DFT results

At the r2SCAN+SOC level, Pd$_{3}$Pt$_{2}$Au intermetallic in P4/mmm shows an orbital moment of Pt for c-axis magnetisation of 0.092 μB, an orbital magnetic moment of platinum with spins along the a axis of 0.138 μB and an orbital magnetic moment of gold with spins along the a axis of 0.008 μB.

At the r2SCAN level, NbMn$_{2}$Pt intermetallic in P4/mmm shows an EFG V$_{zz}$ (Pt) of 14.1 ×10²¹ V/m² and an EFG asymmetry (Pt) of 0.00.

At the r2SCAN level, gold-197 Mössbauer spectra of Ru$_{2}$AuAl$_{3}$ intermetallic in Cmmm shows an Au Mössbauer ΔE$_{Q}$ of 3.17 mm/s, an EFG V$_{zz}$ (Au) of 29.8 ×10²¹ V/m² and an EFG asymmetry (Au) of 0.17.

At the HSE06 level, Rb6OCl3 in R-3c shows a calculated VBM–CBM gap of 0.71 eV.

According to r2SCAN, Ta$_{2}$Ru$_{3}$Sn intermetallic in Pmmm has a ρλ product along the least favorable axis of 57.6 ×10⁻¹⁶ Ω m².

According to r2SCAN, TaAsO$_{4}$ in P$\bar{1}$ has an electron polaron mass of 3.6 m_0 and a polaron-renormalized hole effective mass of 6.6 m_0.

At the HSE06 level, the H interstitial ($\mathrm{H_{i}}$) in barium yttrium copper telluride (BaYCuTe$_{3}$) in Cmcm shows a (+1/-1) charge transition level above the VBM of 0.69 eV and a (+1/-1) charge transition level below the CBM of 0.47 eV.

At the r2SCAN level, lanthanum vanadium platinum germanide (La$_{2}$VPt$_{3}$Ge$_{4}$) in P$\bar{4}$m2 shows a magnitude of the V quadrupole coupling constant of 0.085 MHz and a frequency of the uppermost V NQR line of 0.018 MHz.

According to r2SCAN, iridium-193 Mössbauer spectra of SrIrPdGa$_{2}$ intermetallic in P4/nmm has an Ir Mössbauer ΔE$_{Q}$ of -1.55 mm/s, an EFG V$_{zz}$ (Ir) of -10.1 ×10²¹ V/m² and an EFG asymmetry (Ir) of 0.00.

At the r2SCAN+rVV10 level, ReNCl4 in I4 shows a √⟨u_c²⟩ of Re at 298 K of 0.084 Å, an rms thermal displacement of Re atoms normal to the c axis at 298 K of 0.120 Å, a √⟨u_c²⟩ of N at 298 K of 0.088 Å, an rms thermal displacement of N atoms normal to the c axis at 298 K of 0.156 Å, a √⟨u_c²⟩ of Cl at 298 K of 0.170 Å and an rms thermal displacement of Cl atoms normal to the c axis at 298 K of 0.137 Å.

At the r2SCAN level, SnHgCu$_{2}$Se$_{3}$S in Cm shows an EFG V$_{zz}$ (Hg) of 1.87 ×10²¹ V/m² and an EFG asymmetry (Hg) of 0.08.

According to HSE06+SOC, holes in 3R-CaSi2 in R-3m has a maximum S²σ/τ at 300 K of 0.51 ×10¹⁰ W/(m K² s), a maximum S²σ/τ at 600 K of 1.7 ×10¹⁰ W/(m K² s) and a maximum S²σ/τ at 900 K of 2.2 ×10¹⁰ W/(m K² s).

At the r2SCAN level, Sr$_{6}$ON$_{2}$F$_{3}$ in C2/m shows a volume of 19.4 Å³/atom.

At the r2SCAN+SOC level, AgLaBaSeS$_{2}$ in Cmcm shows an intrinsic carrier concentration at 900 K of 3.6e+14 per cm³.

According to r2SCAN with HSE06 band edges, a F atom occupying an O lattice site ($\mathrm{F_{O}}$) in silver zinc vanadium oxide (AgZnVO$_{4}$) in I$\bar{4}$ has a classical hole capture barrier (q = 0) of 1.19 eV.

At the r2SCAN level, the 197Au Mössbauer spectrum of ZrPd6Au2 in P42/mnm shows an Au Mössbauer ΔE$_{Q}$ of -1.17 mm/s, an EFG V$_{zz}$ (Au) of -11.0 ×10²¹ V/m² and an EFG asymmetry (Au) of 0.01.